Computed values

1. (110)-oriented InAs with a clean surface, etch step *InF + F2(g) → *InF-F + F (on 1 As), where F is shared with In (F2 splitting its F-F bond; once the site has reacted with 1 F2), cell area 1.57 nm²: r²SCAN+rVV10 (remark: the saddle covers only a later part of the step) Bader charge of the reacting In atom at the transition state 1.27 e, Bader charge of the reacting As atom at the transition state 0.13 e